Computed values

α-Al2O3 in R-3c, #167, carbon-on-aluminum substitution neighboring interstitial hydrogen, charge +1, spin 1/2, about C1 symmetry, nucleus: Al with 6 O at 1.76 to 2.17 Å, 3.14 Å from the atom with the most spin
functional: DD-PBE0 on HSE06 geometries
remark: this charge is never the stable one; the isotropic part lacks core polarization
²⁷Al Fermi contact coupling A_iso: 12.6 MHz
b(²⁷Al) = (A_∥ − A_iso)/2: 1.38 MHz